DFT results

crystal	system	functional	remark	result
am-HfO$_{2}$ with a surface OH concentration of 6.7 per nm²	surface Hf atom (bonded to 6 O, and to N of the adsorbate; 3.0 Å below the adsorbate-free surface's top heavy atom) beside intact adsorbed Al(NMe2)3, coverage = 0.84/nm2	HSE06 ΔSCF on r²SCAN+rVV10 geometries	its lab check passed, but had no case like this; one small patch, and a learned potential made the glass; its calibration, in a metal, may not carry over; at best metastable, as a reacted form is lower; less sure for a transition metal in a compound	BE(Hf 4f7/2) relative to E$_{vac}$ of the surface prior to adsorption (single-line experimental calibration) 20.90 eV
bare Pt(111)	Hf atom (bonded to 3 N and 5 C) of intact adsorbed HfCp(NMe2)3, coverage 0.94 per nm²	PBEsol ΔSCF on r²SCAN+rVV10 geometries	its lab check passed, but had no case like this; its calibration, in a metal, may not carry over; less sure for a transition metal in a compound	Hf 4f7/2 core-level binding energy relative to E$_{F}$ (calibrated against one experimental peak) 15.87 eV